Computed values

## F diffusion along the coincidence interface of Rh(111) with bcc Ta(110), matched at 6:5 surface cells, rotated by 19.5°, Ta strained by -0.4% and -2.4%
RPBE results
remark: the same calculation in r2SCAN missed its lab check; an idealized interface; metastable, as the host can rebuild around the defect
energy of the F–vacancy pair on the Rh lattice sites above the F ground-state configuration there: 0.59 eV